Simulation summary

Within MS-PBEl, a neutral O interstitial in In7AlN8 (P3m1) (48-atom cell, from the pure elements) (remark: doubtful: it includes the strain energy of another functional's geometry) is found to have a formation enthalpy of -0.87 eV.
A neutral vacant Br site (3-fold site) in ThCs₂Br₅I (#107) (36-atom host supercell, chemical potentials taken from the elemental phases) was studied in PET-OMat-S (machine-learned potential), where its formation enthalpy equals 3.03 eV.
Within MACE-MPA-0 (machine-learned potential), a neutral Ga vacancy in ZrIn2Ga (I4/mmm) (36-atom cell, from the pure elements) is found to have a formation enthalpy of 1.58 eV.
Neutral Zr on the Ti site (site 1 of 2) in Zr₂Ti₄C₅ (#166) (33-atom host supercell, chemical potentials taken from the elemental phases) was studied in DFT-PBEsol, where its formation enthalpy equals 0.45 eV.
A neutral Ba vacancy (5-fold site) in Ba5InAl5 (P-6m2) (33-atom cell, from the pure elements) was studied in DFT-r2SCAN, where its formation enthalpy equals 1.93 eV.
A neutral Ag self-interstitial in Al₃AgNiPt (#156) (24-atom host supercell, chemical potentials taken from the elemental phases) was studied in DFT-HSE06 (remark: doubtful: it includes the strain energy of another functional's geometry), where its formation enthalpy equals 1.87 eV.
A neutral Au vacancy (site 3 of 4) in La3Au8Al3 (P-1) (28-atom cell, from the pure elements) was studied in DFT-PBEsol, where its formation enthalpy equals 1.72 eV.
Within SevenNet-0 (machine-learned potential), a neutral Mn-on-N antisite in CrMn2InN (Cmmm) (30-atom cell, from the pure elements) is found to have a formation enthalpy of 2.70 eV.
Neutral As on the Ni site (4-fold site) in Ni₃PdLa₂As₄ (#115) (30-atom host supercell, chemical potentials taken from the elemental phases) was studied in DFT-HSE06 (remark: doubtful: it includes the strain energy of another functional's geometry), where its formation enthalpy equals 1.00 eV.
Within DFT-HSE06, a neutral Ga-on-Ta antisite in GaTaO4 (Pnc2) (24-atom cell, from the pure elements) is found to have a formation enthalpy of 8.21 eV.
Within PBEsol+D3(BJ), a neutral Cs self-interstitial in AuRbCsP (#40) (32-atom host supercell, chemical potentials taken from the elemental phases) (remark: doubtful: it includes the strain energy of another functional's geometry) is found to have a formation enthalpy of 1.00 eV.
A neutral Cu interstitial in Ge3P4 (P-43m) (28-atom cell, Ge-rich) was studied in DFT-r2SCAN (remark: doubtful), where its formation enthalpy equals -0.67 eV.
Neutral Sr on the Pt site in Cd₄Pt₂Sr (#136) (28-atom host supercell, chemical potentials taken from the elemental phases) was studied in DFT-r2SCAN, where its formation enthalpy equals 2.46 eV.
Within DFT-PBEsol, a neutral Cu self-interstitial in Cu₂Sc₅ (#15) (in the copper-rich limit, using a cell of 28 atoms) (remark: doubtful: it relaxed to a cell whose proportions differ from the given one's by over 8%) is found to have a formation enthalpy of 0.03 eV.
Within DFT-r2SCAN, neutral La on the Mg site in YLa₂Mg (#99) (32-atom host supercell, chemical potentials taken from the elemental phases) is found to have a formation enthalpy of 0.63 eV.
A neutral O vacancy (site 2 of 3) in Mg4Zn3O7 (R3) (28-atom cell, from the pure elements) was studied in DFT-HSE06 (remark: doubtful: it includes the strain energy of another functional's geometry), where its formation enthalpy equals 5.44 eV.
A neutral vacant O site in MgBa₂SeO₆ (#225) (40-atom host supercell, chemical potentials taken from the elemental phases) was studied in WC (remark: doubtful: it includes the strain energy of another functional's geometry), where its formation enthalpy equals 1.91 eV.
A neutral vacant S site (site 4 of 8) in SnHfS₄ (#156) (48-atom host supercell, chemical potentials taken from the elemental phases) was studied in HSE06+D3(BJ) (remark: doubtful: it includes the strain energy of another functional's geometry), where its formation enthalpy equals 2.24 eV.
A neutral V vacancy in V2W2CN3 (Fmm2) (24-atom cell, from the pure elements) was studied in PET-OMat-S (machine-learned potential), where its formation enthalpy equals 3.50 eV.
Within rev-vdW-DF2, a neutral vacant Br site (site 3 of 4) in a sheet of triniobium octabromide (Nb₃Br₈) (in the bromine-rich limit, using a cell of 33 atoms) (remark: doubtful: it includes the strain energy of another functional's geometry) is found to have a formation enthalpy of 3.18 eV.
A neutral Sn-on-Ga antisite in In2Ga2SnO8 (C2/m) (39-atom cell, from the pure elements) was studied in MACE-MPA-0 (machine-learned potential) (remark: doubtful: it relaxed to a cell whose proportions differ from the given one's by over 8%), where its formation enthalpy equals 0.21 eV.
A neutral S interstitial in IGZO (InGaZnO₄) (#160) (28-atom host supercell, chemical potentials taken from the elemental phases) was studied in DFT-PBEsol, where its formation enthalpy equals 3.90 eV.
Within DFT-r2SCAN, a neutral vacant Tl site (10-fold site) in Tl₃Sr₅ (#69) (in the strontium-rich limit, using a cell of 32 atoms) is found to have a formation enthalpy of 0.33 eV.
Neutral Sb on the Au site (next to 1 Ga, 4 Sb and 1 Sn) in SnGaAu₄Sb₂ (#139) (32-atom host supercell, chemical potentials taken from the elemental phases) was studied in DFT-HSE06 (remark: doubtful: it includes the strain energy of another functional's geometry), where its formation enthalpy equals 0.05 eV.
Neutral Si on the vanadium site in MoV₂Si (#131) (32-atom host supercell, chemical potentials taken from the elemental phases) was studied in PET-OMat-S (machine-learned potential), where its formation enthalpy equals 0.73 eV.
Within TM, neutral Ta on the vanadium site (site 2 of 2) in TaHfVC₃ (#156) (48-atom host supercell, chemical potentials taken from the elemental phases) (remark: doubtful: it includes the strain energy of another functional's geometry) is found to have a formation enthalpy of -0.63 eV.
A neutral vacant Sc site in Al₂Pt₃Sc (#194) (48-atom host supercell, chemical potentials taken from the elemental phases) was studied in rMS-RPBEl (remark: doubtful: it includes the strain energy of another functional's geometry), where its formation enthalpy equals 4.57 eV.
Within SCAN, a neutral vacant Pd site in Al₅PdY (#123) (28-atom host supercell, chemical potentials taken from the elemental phases) (remark: doubtful: it includes the strain energy of another functional's geometry) is found to have a formation enthalpy of 3.65 eV.
A neutral vacant Si site in Tl₂MgSiTe₄ (#121) (32-atom host supercell, chemical potentials taken from the elemental phases) was studied in DFT-r2SCAN (remark: doubtful: it includes the strain energy of another functional's geometry), where its formation enthalpy equals 2.46 eV.
Within vdW-DF3-opt1, a neutral vacant Hf site (site 3 of 3) in Hf₅C₃Sn₂ (#12) (30-atom host supercell, chemical potentials taken from the elemental phases) (remark: doubtful: it includes the strain energy of another functional's geometry) is found to have a formation enthalpy of 4.78 eV.
Within MACE-MPA-0 (machine-learned potential), a neutral vacant Al site (next to 5 Al, 1 Nb, 4 Ni and 4 Ru) in Al₄Ni₃Ru₃Nb₂ (#1) (36-atom host supercell, chemical potentials taken from the elemental phases) is found to have a formation enthalpy of 2.71 eV.
A neutral vacant O site (site 2 of 4) in TiSi₃O₈ (#47) (36-atom host supercell, chemical potentials taken from the elemental phases) was studied in DFT-r2SCAN, where its formation enthalpy equals 6.48 eV.